Hf(NMe2)4 adsorbed on a free monolayer of MoS2, coverage 0.72 per nm², intact by RPA+rSE@PBEsol//r2SCAN+rVV10 (remark: not checked against measurements; probably bound too strongly, as single excitations are large) -> E_ads (negative for stable adsorption) -0.93 eV
HBr on amorphous SiO2 with 4.1 OH/nm², associative (non-dissociative) adsorption at 0.69 nm⁻² by RPBE-D3//r2SCAN+rVV10 (remark: the same calculation in r2SCAN+rVV10 missed its lab check; one small patch, and a learned potential made the glass; the surface is metastable, as it has a lower form) -> E_ads (negative for stable adsorption) -0.42 eV
SiMe3Cl adsorbed on Si(111), with one Cl on each top Si atom, associative (non-dissociative) adsorption at 0.87 nm⁻² by r2SCAN+rVV10 (remark: not checked against measurements) -> E_ads (negative for stable adsorption) -0.31 eV
WF6/Ir(111), clean surface, associative (non-dissociative) adsorption at 0.98 nm⁻² by r2SCAN+rVV10 (remark: this method missed its lab check) -> E_ads (negative for stable adsorption) -0.45 eV
NH adsorbate on a hydroxylated TiO2(001) anatase surface with a terminal OH coverage of 4.7 per nm², associative (non-dissociative) adsorption at 0.78 nm⁻² by HSE06-D3//r2SCAN+rVV10 (remark: not checked against measurements; the real surface's reconstruction is left out; at best metastable, as a reacted form is lower in r2SCAN+rVV10) -> E_ads (negative for stable adsorption) -1.62 eV
ZrCl4 adsorbed on bare Pd(111), coverage 0.95 per nm², intact by vdW-DF2 (remark: the same calculation in r2SCAN+rVV10 missed its lab check) -> E_ads (negative for stable adsorption) -0.96 eV
SiH3 bound to hydroxylated monoclinic HfO2(-111), areal OH densities: terminal 2.3/nm², bridging 2.3/nm², associative (non-dissociative) adsorption at 0.76 nm⁻² by RPBE-D3//r2SCAN+rVV10 (remark: not checked against measurements) -> E_ads (negative for stable adsorption) -0.50 eV
(CH3)2NNH2(ads) on NH-precovered Rh(111) with a NH areal density of 7.9 × 10^14 cm⁻², in-plane cell area 1.01 nm² by rev-vdW-DF2 (remark: this method missed its lab check on clean surfaces) -> adsorption energy (negative values indicate binding) -0.66 eV
TiCp(OMe)3 adsorbed on hydroxylated α-Al2O3(0001), with 15.3 bridging OH per nm², coverage 0.73 per nm², intact by ωB97M-V//r2SCAN+rVV10 (remark: not checked against measurements) -> E_ads (negative for stable adsorption) -1.09 eV
CHF3 on Si0.5Ge0.5(100)-(2×1):Cl, one Cl on every dimer atom, associative (non-dissociative) adsorption at 0.82 nm⁻² by ωB97M-V//r2SCAN+rVV10 (remark: not checked against measurements; one random arrangement of the alloy) -> E_ads (negative for stable adsorption) -0.19 eV
MoO2Cl2/bixbyite-Y2O3(111) (clean surface), associative (non-dissociative) adsorption at 0.52 nm⁻² by RPBE-D3//r2SCAN+rVV10 (remark: not checked against measurements; partly dissociated, with a bond stretched by over 18%; at best metastable, as a reacted form is lower in r2SCAN+rVV10) -> E_ads (negative for stable adsorption) -2.88 eV
adsorbed cyclo-C(CH2CH3)CH2CH2CH2CH2CH on the (10-15) surface of ruthenium by r2SCAN+rVV10//rev-vdW-DF2 (remark: the same calculation in rev-vdW-DF2 missed its lab check) -> adsorption energy (negative values indicate binding) -2.56 eV, reaction energy of formation from gaseous CH4 and gaseous H2 4.63 eV
SiMe2(NMe2)2 adsorbed on bare TiN(100), associative (non-dissociative) adsorption at 0.86 nm⁻² by vdW-DF2 (remark: the same calculation in r2SCAN+rVV10 missed its lab check) -> E_ads (negative for stable adsorption) -0.92 eV
Al(CH3)2F* on Mo(110) by r2SCAN+rVV10//rev-vdW-DF2 (remark: the same calculation in rev-vdW-DF2 missed its lab check; a pose with a barely broken bond is lower; some starts fell apart, so it may be short-lived) -> adsorption energy (negative values indicate binding) -2.06 eV, formation energy ΔE_f with respect to solid aluminum and gaseous CH4, HF and H2 -2.05 eV
HfBr4 adsorbed on bare W(110), coverage 0.88 per nm², intact by r2SCAN+rVV10 (remark: this method missed its lab check; at best metastable, as a reacted form is lower in r2SCAN+rVV10) -> E_ads (negative for stable adsorption) -3.64 eV
CH3Cl adsorbed on Si-terminated TaSi2(10-12) by RPBE//rev-vdW-DF2 (remark: the same calculation in rev-vdW-DF2 missed its lab check) -> adsorption energy (negative values indicate binding) 0.21 eV, formation energy w.r.t. CH4(g) + HCl(g) + H2(g) 1.14 eV
acetylacetone (enol) adsorbed on bare β-Si3N4(0001), associative (non-dissociative) adsorption at 0.67 nm⁻² by rev-vdW-DF2//r2SCAN+rVV10 (remark: not checked against measurements; the surface is metastable, as it has a lower form; at best metastable, as a reacted form is lower in r2SCAN+rVV10) -> E_ads (negative for stable adsorption) -3.50 eV
CH3NH2 adsorbed on Mo/N-terminated β-Mo2N(001) by optB88-vdW//rev-vdW-DF2 (remark: the same calculation in rev-vdW-DF2 missed its lab check) -> adsorption energy (negative values indicate binding) -1.51 eV, formation energy w.r.t. CH4(g) + NH3(g) + H2(g) -0.48 eV
AlCpCl2 adsorbed on Al-terminated θ-CuAl2(001) by r2SCAN+rVV10//rev-vdW-DF2 (remark: the same calculation in rev-vdW-DF2 missed its lab check) -> adsorption energy (negative values indicate binding) -1.60 eV, formation energy ΔE_f with respect to solid aluminum and gaseous CH4, HCl and H2 2.61 eV
O3-adsorbed hydroxylated m-ZrO2 (-111) surface, 4.5 bridging OH groups/nm², associative (non-dissociative) adsorption at 0.75 nm⁻² by HSE06-D3//r2SCAN+rVV10 (remark: not checked against measurements) -> E_ads (negative for stable adsorption) -0.61 eV
Zr(OiPr)4 adsorbed on bare Cu(111), coverage 0.67 per nm², intact by r2SCAN+rVV10 (remark: this method missed its lab check; counts from the monomer, though the vapour can be largely dimers) -> E_ads (negative for stable adsorption) -2.00 eV